Task: estimate the r2SCAN result for lanthanum sesquioxide (P$\bar{3}$m1) (A-type structure, in shear on (0001) along [-12-10], other stresses relaxed) (remark: the structure may change to another form before the highest stress; the indices depend on the axes' setting, which may be turned 180° about c from the usual one).
Answer: bond distance r_La–O (bond with the largest elongation, shear strain 45.5%) 4.280 Å and bond distance r_La–O (bond with the largest elongation, shear strain 49%) 4.356 Å